Simulation summary

## tetragonal SeO$_2$ [P4$_1$2$_1$2]
r2SCAN+rVV10 results
magnetic moment per atom: 0.00 Bohr magnetons per atom

## orthorhombic Mg$_4$HgCd$_2$ZnSb$_{16}$ [I222]
r2SCAN+rVV10 results
magnetic moment per atom: 0.00 Bohr magnetons per atom

## triclinic Ga$_4$Te$_3$Se$_3$ [P1]
r2SCAN+rVV10 results
magnetic moment per atom: 0.00 Bohr magnetons per atom

## rhombohedral PtSb$_2$Te$_5$ [R$\bar{3}$m]
r2SCAN+rVV10 results
magnetic moment per atom: 0.00 Bohr magnetons per atom